Calculated properties

LDA gives Ag2PtHf (space group I4/mmm) a heat of formation of -0.43 eV per atom.

HSE06 predicts that InGa3Sb2As2 (space group R3m) has a heat of formation of -0.31 eV per atom.

AM05 gives ordered InP0.25As0.75 (space group C2/m) (remark: doubtful: it includes the strain energy of another functional's geometry) a heat of formation of -0.03 eV per atom.

PBEsol predicts that PdLaGeO (space group P4/nmm) has a heat of formation of -1.55 eV per atom.

r2SCAN gives Sc2AlGa (space group Fm-3m) a heat of formation of -0.55 eV per atom.

PBEsol predicts that CdAg2GeS4 (space group I-4) has a heat of formation of -0.36 eV per atom.

r2SCAN gives Y2ZnAl3 (space group P63/mmc) a heat of formation of -0.53 eV per atom.

HSE06 predicts that ordered Sn0.1Si0.7Ge0.2 (space group Cm) has a heat of formation of 0.06 eV per atom.

SevenNet-l3i5 (machine-learned potential) predicts that Na2K4AsSb (space group P-6m2) has a heat of formation of -0.43 eV per atom.

r2SCAN gives AuCa2As (space group Fm-3m) a heat of formation of -1.10 eV per atom.

SCAN gives FeLaSr2O6 (space group Fm-3m) (remark: not the ground state) a heat of formation of -2.68 eV per atom.

optB88-vdW gives SrHN (space group Cmcm) a heat of formation of -1.03 eV per atom.

r2SCAN gives Y6SbAs3Se2 (space group C2) a heat of formation of -1.88 eV per atom.

MS0 gives VTa2C2Si (space group I4mm) a heat of formation of -0.14 eV per atom.

PBEsol predicts that Pd6NbMg (space group P4/mmm) has a heat of formation of -0.54 eV per atom.

PET-OMAD-S (machine-learned potential) gives Y2AsSe (space group Pmmn) a heat of formation of -1.78 eV per atom.

LDA predicts that GaIn5P4Sb2 (space group P3m1) (remark: doubtful: it includes the strain energy of another functional's geometry) has a heat of formation of -0.11 eV per atom.

PET-MAD-S 1.6 (machine-learned potential) gives LaAgSb (space group P-6m2) a heat of formation of -0.83 eV per atom.

PBEsol predicts that Ti2BiLiO6 (space group P4mm) has a heat of formation of -2.54 eV per atom.

PBEsol+D3(BJ) predicts that Ba4Tl3InAs4 (space group Cm) (remark: doubtful: it includes the strain energy of another functional's geometry) has a heat of formation of -0.81 eV per atom.

PET-OMat-S+D3(BJ) (machine-learned potential) predicts that NbFeP (space group F-43m) has a heat of formation of -0.72 eV per atom.

r2SCAN predicts that Ga5IrHf (space group P4/mmm) has a heat of formation of -0.44 eV per atom.

PBEsol predicts that Ta3NbRu2 (space group Amm2) has a heat of formation of -0.25 eV per atom.

optB86b-vdW predicts that Al4Pt2RhCu (space group P4mm) (remark: doubtful: it includes the strain energy of another functional's geometry) has a heat of formation of -0.78 eV per atom.